Computed values

Crystal, Symmetry, System, Functional, Remark, Result
ThOHCl, R-3m, "sheet, 2 layers", HSE06+D3(BJ), doubtful, effective mass of electrons 3.61 m₀
PbBa4At4, -, "film, in (001) orientation,, with a thickness of about 11 Å, orientation given in the ordered crystal's own axes", hybrid DFT (HSE06), -, calculated energy band gap 0.77 eV
orthorhombic MgGeN2, Pna21, "Ti substituting for Ge, 1 in 8", MACE-MPA-0+D3(BJ) (machine-learned potential), -, substitutional energy -2.30 eV
Pb2Ru, "P4/mmm, no. 123", -, r²SCAN+SOC, -, volume 24.1 Å³ per atom
Ga3Au4La2Si, "P-4m2, no. 115", -, r²SCAN+SOC, -, DOS near E_F (about ±0.4 eV) 0.458 states/eV per atom
Ag3Pt, "Pm-3m, no. 221", "Al(Ag), 1 out of 24", PET-OMat-S (machine-learned potential), -, substitutional energy -1.61 eV
Ta2WV3C6, C2/m, "neutral V vacancy (site 1 of 2), 24-atom cell, from the pure elements", PET-OMAD-S (machine-learned potential), -, energy of formation 4.17 eV
(010)-oriented HgCd3S3Se surface, "Cm, no. 8", d_slab = 4.2 Å, DFT (LDA), doubtful: it includes the strain energy of another functional's geometry, specific surface energy 0.43 J m⁻²
GaZnMg6, "Amm2, no. 38", "neutral v(Zn), 32-atom cell, chemical potentials of the pure elements", MS0, doubtful: it includes the strain energy of another functional's geometry, energy of formation 0.97 eV
(100)-oriented CoIr2 surface, "C2/m, no. 12", d_slab = 4.7 Å, PBEsol+SOC, doubtful: it includes the strain energy of another functional's geometry, specific surface energy 3.21 J m⁻²
(100)-oriented Cs4TeHI surface, "I4mm, no. 107", d_slab = 14.1 Å, hybrid DFT (HSE06), -, E_vac − E_VBM 3.03 eV
Y5Si3, P63/mcm, "Na substituting for Si, 8.33% Na", DFT (r2SCAN), -, DOS near E_F (about ±0.4 eV) 0.662 states/eV per atom
(11-20)-oriented Al5Ga surface, "P-6m2, no. 187", d_slab = 8.5 Å, HISS+SOC, doubtful: it includes the strain energy of another functional's geometry, specific surface energy 0.87 J m⁻²
(010)-oriented AuBa2N2 surface, "C2/c, no. 15", d_slab = 6.4 Å, r²SCAN+D4, "doubtful: the cells may differ in a second way, such as a distortion that only some of them made, so their differences needn't come from the stated change", calculated energy band gap 0.00 eV
Fe2Ca2Ge2N, "C2/m, no. 12", "O(N), 1 out of 4", r²SCAN+rVV10, doubtful: it includes the strain energy of another functional's geometry, substitutional energy -3.48 eV
ZnTa2O6 (zinc tantalate), "P42/mnm, no. 136", "Re(Ta), 1 out of 8", rVV10, -, net spin magnetization integrated over the cell 1.999 μB; maximum atom-resolved spin moment 1.456 μB